According to r2SCAN+rVV10, Pb$_2$Sn$_4$S$_3$Se$_3$ (110) (space group P2/m, no. 10) (3.6 Å film) has an E$_{vac}$ − E$_{VBM}$ of 4.73 eV.

According to HSE, the (001) surface of LiScSi2O6 (space group C2/c) (5.0 Å film) has an E$_{vac}$ − E$_{VBM}$ of 7.25 eV.

At the LDA level, Te substituting for Se (site 2 of 5) in a sheet of W2Mo3Se10 (1 in 20) (remark: doubtful) shows an E$_{vac}$ − E$_{VBM}$ of 5.53 eV.

At the WC level, Ga$_3$Al$_2$PAs$_4$ (010) (space group Cm, no. 8) (8.0 Å film) shows an E$_{vac}$ − E$_{VBM}$ of 5.13 eV.